Compound & Case & Functional & Remark & Favored charge state at EF = EV of monoclinic HfO₂ [e] & Equilibrium charge state q for EF at the monoclinic HfO₂ CBM [e] \\
\hline
V_O with 2 added H near the m-HfO₂(001)/a-SiO₂ interface & within monoclinic HfO₂, 2.5 Å away from interface no. 1 & DFT-r2SCAN & one site in one model; shallow levels aren't counted; the passivant doesn't stay bonded at the defect; its depth differs with its charge & 4 & -2 \\